First-principles data

With DFT (r2SCAN), we obtain for the recoil ejection of H from the surface of clean W(110) surface after addition of 4.7 H/nm² (outward normal impulse on an outermost hydrogen atom bound to the surface via 3 tungsten neighbors, 0.85 nm² simulation cell at 0 K) a mean length of its H-W bonds to the surface (before the kick) of 2.01 Å, a Bader charge of the kicked H (before the kick) of -0.43 e and a mean Bader charge of the W bonded to it (before the kick) of 0.18 e.